Computed values

compound, method, remark, activation barrier from the separately adsorbed reactants [eV]
surface reaction CH2CCH* + O* ⟶ CHCCH* + OH* on the Rh(100) slab, optB88-vdW//rev-vdW-DF2, the same calculation in rev-vdW-DF2 missed its lab check, 1.08